| compound | space group | case | method | remark | result |
|---|---|---|---|---|---|
| AlN(0001), with OH on three in four of the top Al atoms and H2O on the rest | - | N atom (in NH4, which has no bond to the surface; bonded to 4 H; donating 3 H bonds to O) of reacted NH3 (turned into NH4 (with H from the slab, with no bond to the surface)), coverage 1.00 per nm² | r2SCAN ΔSCF on r2SCAN+rVV10 geometries | its lab check passed, but had no case like this; the slab has an unscreened polarization field; the surface is metastable, as it has a lower form; the slab's own field lowers the top's lines by roughly 0.55 eV against the substrate's; other products may be lower | core-level N 1s binding energy (from the vacuum level of the adsorbate-free surface, calibrated to one measured line) 406.02 eV; core-level N 1s binding-energy shift (relative to the substrate's own line) 4.23 eV; initial-state part of the N 1s shift (relative to the substrate's own line) 2.29 eV |
| intermediate in the gas-phase formation of RuCl3I and AlClI2 from RuCl4 and AlI3 via ligand exchange | - | total spin 0, having both the existing and the new bonds | ωB97X-D3(BJ) | a ground state's spin is unsure; spin-contaminated | entropy at 298 K and 1 bar relative to the separated reactants -168.7 J/(mol K) |
| β-Ga2O3 | C2/m | S on O's site next to S on O's site, charge +2, on the O site with 3 Ga at 1.84 to 1.94 Å, atom: Ga with 3 O at 1.80 to 1.83 Å and 1 S at 2.27 Å, 2.3 Å from the defect | r²SCAN | - | Bader charge of Ga (ground state) 1.81 e; change in the Bader charge of Ga (from the perfect crystal) -0.10 e |
| Pca2₁ ZrO<sub>2</sub> with 6.25% Er on cation sites, compensated by vacancies on 1.56% of O sites | - | (111) film, in-plane biaxial strain -2%, a single quasi-random Zr<sub>30</sub>Er<sub>2</sub>O<sub>63</sub> configuration, best (lowest) unconstrained path found for reversing P in 32 f.u. | HSE06 on r2SCAN+rVV10 geometries | not checked against measurements | switching barrier 21.8 meV per formula unit |
| Si | Fd-3m, #227 | O_Si at the 30° Shockley partial, Burgers vector 1/6⟨112⟩, line along ⟨110⟩, glide plane (111), core structure: glide set, with its core atoms paired along the line, one defect per 15.4 Å of line | r²SCAN | not checked against measurements | transition level above the bulk valence band (0/-1, in the bulk) 0.55 eV |
| [TaO(C<sub>5</sub>H<sub>7</sub>O<sub>2</sub>)<sub>2</sub>(OH)](aq) | - | distorted octahedral, singlet, ligand bound by 4 carbonyl O; ligand, in any protonation state: acetylacetonate | B3LYP-D4/C-PCM with no outer waters | - | O-H bond length of the most positive H 0.970 Å; zero-point energy 627.9 kJ/mol; coordination number of Ta 6 |
| near-interface Si dangling bond with three O back-bonds at SiO<sub>2</sub>/Si-strained Si<sub>0.75</sub>Ge<sub>0.25</sub>(110) | - | 4.3 Å into the amorphous SiO2 from interface 2, total charge 0, reaction: Si-H + H′2 → Si-H′ + HH′ | HISS | one path at one site in one model; the same calculation in HSE06 missed its lab check | energy of the initial state relative to the neutral passivated site alone and H2 in the gas 0.13 eV; energy of the transition state relative to the neutral passivated site alone and H2 in the gas 2.86 eV; energy of the final state relative to the neutral passivated site alone and H2 in the gas 0.23 eV |
| reaction HI* + O* → OH* + I* on Al-terminated D023-ZrAl3(110) | - | - | rev-vdW-DF2 | this method missed its lab check; no saddle was found on the path | energy of the proposed path's top above the separately adsorbed reactants 0.11 eV |
| Hf diffusion along the coincidence interface of Rh(111) with Ti-terminated TiN(111) | - | matched at 16:13 surface cells, rotated by 13.9°, TiN strained by -0.4% and -0.4% | r²SCAN | this method missed its lab check; an idealized interface; metastable, as the host can rebuild around the defect | activation energy including any defect formation (along [-101]) 3.17 eV; activation energy including any defect formation (along [1-21]) 3.17 eV; activation energy in the easiest direction minus the bulk's -0.37 eV; activation energy in the easiest direction minus the bulk's, plus the segregation energy -0.29 eV |
| hydroxylated α-Al<sub>2</sub>O<sub>3</sub>(0001) with 15.3 bridging OH/nm² | - | reaction O-Al(OiPr)2* + H2O → O-Al(OH)(OiPr)* + iPrOH (co-reactant's ligand exchange; following O-H* + Al(OiPr)3 → O-Al(OiPr)2* + iPrOH; the grafted Al is bonded to one O and two OH of the surface), 1.37 nm² supercell | r2SCAN+rVV10 | - | zero-point correction to the activation barrier (from the adsorbed state) -0.10 eV; zero-point correction to the transition-state energy (relative to the separated reactants) 0.02 eV; zero-point correction to the adsorption energy before reaction 0.12 eV; zero-point correction to the reaction energy (from the separated reactants to the separated products) 0.09 eV |
| ordered Hf<sub>0.5</sub>Zr<sub>0.5</sub>O<sub>2</sub> | Pc, #7 | Si incorporated on the Hf sublattice complexed with Si incorporated on the Hf sublattice, polar orthorhombic phase, Hf and Zr in alternate (001) planes, charge -1, spin 1/2, about C1 symmetry, nucleus: Si with 5 O at 1.71 to 1.83 Å, part of the defect, 6.45 Å from the atom with the most spin | r2SCAN on HSE06 geometries | this charge is never the stable one | net spin on the atom (in its Voronoi cell) 0.000 electrons |
| adsorbate-free Ta (110) facet | - | N atom (in C2H6N; bonded to 2 C, and to 2 Ta of the surface) of the adsorbed product of the step Ti(NMe2)4 → Ti(NMe2)3* + NMe2*, at a coverage of 0.81/nm² | r2SCAN ΔSCF on r2SCAN+rVV10 geometries | not checked against measurements; the product may have lower forms | core-level N 1s binding-energy shift (relative to N bonded to 2 C and Ti in gaseous Ti(NMe2)4, after adding the adsorbate-free surface's work function) 0.63 eV; initial-state part of the N 1s shift (relative to N bonded to 2 C and Ti in gaseous Ti(NMe2)4, after adding the adsorbate-free surface's work function) 2.65 eV; final-state (screening) part of the N 1s shift (relative to N bonded to 2 C and Ti in gaseous Ti(NMe2)4, after adding the adsorbate-free surface's work function) -2.02 eV |
| H2O + Si(OSiH<sub>3</sub>)F<sub>2</sub>-OSiH<sub>3</sub> (SiO<sub>2</sub> cluster model) in water, fourth transition state of Si-O bond cleavage | - | 2 further explicit waters, in pure water, associative path; at this point: Si-O breaks | ωB97M-V/SMD//B3LYP-D4 | - | Si-O Wiberg bond order (bond to the leaving group) 0.21; intrinsic atomic orbital charge on the central Si 2.01 e; intrinsic atomic orbital charge on the leaving O -0.87 e |
| complex of one oxygen vacancy and 2 hydrogen atoms near the interface of amorphous SiO<sub>2</sub> with the β-Ga<sub>2</sub>O<sub>3</sub>(-201) substrate | - | 1.0 Å inside β-phase Ga<sub>2</sub>O<sub>3</sub> from interface #1 | HSE06 | one site in one model; a metastable level; the passivant doesn't stay bonded at the defect; its depth differs with its charge; this method missed its lab check | transition level above valence band of β-Ga2O3 (+2/+1) 3.97 eV |
| 4H-SiC | P63mc | Be on Si's site next to vanadium (V, which isn't a vacancy) on Si's site, 4H polytype, charge -2, spin 1/2, on the hexagonal site of Si and the quasi-cubic site of Si, about Cs symmetry, nucleus: Si with 4 C at 1.85 to 1.89 Å, 3.15 Å from the atom with the most spin, mean of 2 alike | HSE06 | the isotropic part lacks core polarization | principal ²⁹Si hyperfine value (smallest in size) -17.5 MHz; principal ²⁹Si hyperfine value (middle in size) -18.0 MHz; principal ²⁹Si hyperfine value (largest in size) -21.5 MHz |
| short-circuited RuO<sub>2</sub>(100)/Pca2_1-Hf<sub>0.5</sub>Zr<sub>0.5</sub>O<sub>2</sub>(001)/RuO<sub>2</sub>(100) heterostructure with each electrode terminated by its O plane | - | 8 cation planes thick, ordered alloy, rutile RuO2 strained to fit the film, abrupt single-domain model, polarization counted from cubic fluorite, with 1/2 O added for each outermost cation at its top interface, polarized away from the top interface, planes counted from the interface that the polarization points away from | r2SCAN+rVV10 | not checked against measurements; the film became distorted at an interface | out-of-plane polar cation-anion offset in cation plane 7 0.17 Å |
| α-quartz SiO<sub>2</sub>(0001) with 9.7 OH per nm², all in geminal Si(OH)2 pairs | - | etch step (*O)2Si(OH)2 + HF(g) + MeOH(g) → (*O)2SiF(OH) + CH3OH(g) + H2O(g) (HF replacing OH, with MeOH as the proton's relay), 1.44 nm² supercell | HSE06-D3(BJ)//r2SCAN+rVV10 | not checked against measurements | co-adsorption energy of both molecules before reaction (negative if bound) -1.10 eV; reaction energy (from the separated reactants to the separated products) 0.02 eV; reaction energy (from the separated reactants to the separated products, at the best site found) -0.07 eV; reaction energy (from the separated reactants to the adsorbed products, before desorption) -0.99 eV; desorption energy of both gaseous products 1.01 eV |
| amorphous HfO<sub>2</sub> surface carrying 6.7 × 10¹⁴ OH/cm² | - | band of the antisymmetric Hf-O stretch of OH bonded to two Hf (mixed with the Hf-O stretch of O bonded to two Hf; the lower in wavenumber of 2 such; 2 modes per cell) at the reacting site after the step O-HfCl3* + H2O → O-HfCl2(OH)* + HCl (earlier: HfCl4 binds at O-H and loses Cl as HCl), 1.2 nm² surface cell | r2SCAN+rVV10 | such values missed their lab check in r2SCAN+rVV10; one small patch, and a learned potential made the glass; the product may have lower forms; less sure, as it couples to atoms that were held | harmonic wavenumber of the band's lowest mode 417 cm-1; harmonic wavenumber of the band's highest mode 444 cm-1 |
| wurtzite ZnO | - | vacancy on the Zn sublattice complexed with Sn incorporated on the Zn sublattice, lowest-energy configuration for each charge state | HSE06 | not checked against measurements | lowest principal value of the elastic dipole (positive if it expands the crystal) (charge +2, Fermi level at the valence band top) 7.0 eV; middle principal value of the elastic dipole (positive if it expands the crystal) (charge +2, Fermi level at the valence band top) 14.2 eV; highest principal value of the elastic dipole (positive if it expands the crystal) (charge +2, Fermi level at the valence band top) 14.4 eV |
| added rhodium atom in densified amorphous SiO<sub>2</sub> | - | charge state +1, ground-state site in each structural model, averaged over models | r²SCAN | this method missed its lab check; the glass is a bond-switching model | distance from Rh to its nearest atom 2.36 Å |
| NbB2 | P6/mmm | Bi migration by the vacancy mechanism, on Nb's site, paired with a vacancy of Nb | optB86b-vdW on r2SCAN geometries | the same calculation in r2SCAN missed its lab check | activation energy of diffusion at a fixed vacancy concentration 5.38 eV |
| a-SiO<sub>2</sub>/a-InGaZnO<sub>4</sub> stack | - | added W atom (bonded to 6 O at 1.82 to 2.49 Å; 6.0 Å into the amorphous InGaZnO4 from the interface) at W on Ga's site with added H (charge +3; spin moment 1 μB; 6.8 Å into the amorphous InGaZnO4 from the interface) in a stack | HSE06 ΔSCF | atoms' shifts narrowly missed their lab check; one small model of the interface; the mean of any spin-split line; includes a wider rearrangement of the stack; an unsure alignment | core-level W 4f7/2 binding energy (from the valence band maximum of amorphous InGaZnO4, calibrated to one measured line) 32.85 eV |
| fourth transition state in the aqueous cleavage of the Si-N bond of Si(NHSiH3)F2-NHSiH3 (a cluster model of silicon nitride) by F⁻ with NH4⁺ | - | 3 further explicit waters, etchant at 1 mol/L, its parts already together, associative path; at this point: Si-N breaks | B3LYP-D4/C-PCM | - | Si-N distance (bond to the leaving group) 2.817 Å; magnitude of the imaginary frequency 84 cm-1 |
| adsorbate-free GaAs(110) | - | reaction H2S(g) → SH* + H* (dissociative adsorption; SH goes to the Ga atom and H to the As atom) at two top atoms that face each other across a trough (bare Ga and bare As), 1.35 nm² supercell | ωB97M-V//r2SCAN+rVV10 | r2SCAN+rVV10 missed its lab check on barriers | activation barrier (from the adsorbed state) 0.52 eV; transition-state energy (relative to the separated reactants) -0.23 eV; reverse barrier 0.39 eV |
| HfC | Fm-3m, #225 | vacancy-mediated migration of Al, replacing carbon, with a carbon-site vacancy as its partner | PBEsol on r2SCAN geometries | not checked against measurements | solute-vacancy binding energy (positive if they attract) 0.10 eV |
| interstitial O near the interface of amorphous HfO2 on amorphous InGa3Zn2O8 | - | 0.1 Å into the amorphous HfO2 from interface 2, bonded to 1 Hf + 2 O at charge +2, bonded to 2 Hf + 1 In at charge -2 | HISS | one site in one model; not converged with the cell's size; the same calculation in HSE06 missed its lab check | transition level above valence band of amorphous InGa3Zn2O8 (0/-2) 2.41 eV |
| surface step Si<sub>3</sub>H<sub>8</sub>* → SiH<sub>3</sub>SiH<sub>2</sub>* + SiH<sub>3</sub>* on CoSi(100), cobalt/silicon-terminated, precovered by 0.6 iPr-dad per nm² | - | 1.56 nm² cell, iPr-dad: 1,4-diisopropyl-1,4-diazabutadiene | RPBE//rev-vdW-DF2 | - | reverse activation barrier from the separately adsorbed products 0.99 eV; energy of the transition state relative to the gas-phase reactant -1.40 eV |
| amorphous In-Zn oxide (In:Zn = 5:1) | - | O atom (bonded to 4 In; 3.12 Å from the defect) at an O vacancy (charge 0; the missing O was bonded to 1 In and 2 Zn; nearest metals Zn at 1.6 Å, Zn at 1.6 Å, In at 1.8 Å, In at 3.1 Å and In at 3.6 Å) | HSE06 on r2SCAN geometries | such values missed their lab check; a learned potential made the glass; the sign means little, as η is near 1 | quadrupole coupling C_Q of ¹⁷O -1.76 MHz |
| cubic rocksalt (B1) GaN with beryllium and hafnium substituting 25% and 25% of the cations, respectively | - | σ = 0, single SQS configuration, Ga<sub>24</sub>Be<sub>12</sub>Hf<sub>12</sub>N<sub>48</sub> | HSE06 on r2SCAN+rVV10 geometries | not checked against measurements | highest filled level relative to the wurtzite phase's (aligned at the anions) -0.01 eV; lowest empty level relative to the wurtzite phase's (aligned at the anions) -0.13 eV |
| adsorbed H<sub>2</sub>O on Mo(110) with preadsorbed N(CH<sub>3</sub>)<sub>2</sub> at 4.5 per nm² | - | supercell area of 1.12 nm² | rev-vdW-DF2 | - | net Bader charge on the adsorbate -0.05 e; work function change on adsorption 0.16 eV; highest harmonic wavenumber of the adsorbate 3715 cm-1 |
| reaction Al(CH3CH(CH2)CH3)2(Cp)* → Al(CH3CH(CH2)CH3)2* + (Cp)* on Al/Cu-terminated θ-CuAl2(101) | - | - | r2SCAN+rVV10//rev-vdW-DF2 | this method puts whole depositions too far uphill | reaction energy (each species adsorbed separately) -0.30 eV |
| amorphous In-Ga-Zn-O (In:Ga:Zn = 4:2:3) | - | O atom (bonded to 3 In; 3.67 Å from the defect) at an O vacancy holding one H (charge -1; as H on metal; the missing O was bonded to 3 In and 1 Zn; nearest metals In at 2.0 Å, In at 2.0 Å, Zn at 2.3 Å, In at 2.7 Å and Zn at 3.2 Å) | r²SCAN | not checked against measurements; a learned potential made the glass; it may ionize in a larger cell; metals trap two of the electrons, and in HSE06 such forms are almost never as stable as charge +1; without the cell's charged background, about 0.2 eV higher per unit of positive charge; with the core hole its sign may differ | initial-state O 1s binding-energy shift (relative to its element's mean in the defect-free film) -0.37 eV; initial-state O 1s binding-energy shift (relative to the same atom without the defect) -0.20 eV |